{"formula": "CsRbAuCl", "sg": "R3m", "case": "(11-20) surface plane, 9.6 Å film", "xc": "GW (G₀W₀@PBE)", "remark": "doubtful", "theoretical direct gap E_g,dir [eV]": 5.354}
{"formula": "CdZn4Se2Te3", "sg": "R3m", "case": "(11-20) surface plane, 6.3 Å film", "xc": "HISS", "theoretical direct gap E_g,dir [eV]": 2.911}
{"formula": "Pb6Se5", "sg": "C2/m", "case": "(010) surface plane, 12.6 Å film", "xc": "HISS", "theoretical direct gap E_g,dir [eV]": 0.666}
{"formula": "In2PAs", "sg": "Pca21", "case": "(100) surface, 10.9 Å film", "xc": "HISS", "theoretical direct gap E_g,dir [eV]": 1.317}
{"formula": "TlInF3", "sg": "C2/m", "case": "(010) surface, 8.7 Å film", "xc": "r²SCAN", "theoretical direct gap E_g,dir [eV]": 2.541}
{"formula": "HfSnPtSe6", "sg": "R3", "xc": "optB88-vdW", "theoretical direct gap E_g,dir [eV]": 1.143}
{"formula": "MgSiPAs", "sg": "Cc", "case": "(010) surface plane, 16.5 Å film", "xc": "HISS", "theoretical direct gap E_g,dir [eV]": 1.939}
{"formula": "MgZnSe2", "sg": "Pmn2_1", "case": "(100) surface plane, 10.2 Å film", "xc": "HSEsol", "theoretical direct gap E_g,dir [eV]": 3.162}